Formula & Space group & Functional & Remark & Result \\
\hline
NaNb$_6$Se$_8$ & P$\bar{3}$ & r²SCAN & - & net magnetization 0.00 μB/atom \\
Tl$_8$S$_3$I$_2$(40$\bar{1}$) surface & C2/m & r2SCAN+rVV10 & perhaps lowered by a distortion & surface energy per unit area 0.26 J/m2 \\
Ba2RhGe & P21/m & r²SCAN & - & G 8 GPa; elastic modulus 22 GPa \\
YV$_2$Ga$_4$ & I4/mmm & PBEsol+DMFT at 600 K with a fixed double counting, paramagnetic & - & DMFT spectral gap in the paramagnetic state 0.0 eV; mass enhancement m*/m from DFT+DMFT 1.41; linear specific-heat coefficient γ (DMFT, per f.u.) 13.5 mJ/(mol K²); maximum root-mean-square z component of the instantaneous local moment in DMFT 1.98 μB; maximum persistent local magnetic moment along one axis in the paramagnetic state (DMFT) 0.45 μB \\
LaCuAl$_3$ & I4mm & r²SCAN & - & net magnetization 0.00 μB/atom \\
Nb10C7 & C2/m & r²SCAN & - & G 137 GPa; elastic modulus 345 GPa \\
Ru$_2$MnSn & Fm$\bar{3}$m & r²SCAN & - & cell volume per atom 14.9 Å^3/atom \\
Ni$_4$GeB & C2/c & r²SCAN & - & density ρ 8.56 g cm⁻³; energy above the convex hull of competing phases 45 meV per atom; cohesive energy per atom 5.00 eV/atom; density of states at the Fermi level 0.53 per eV per atom \\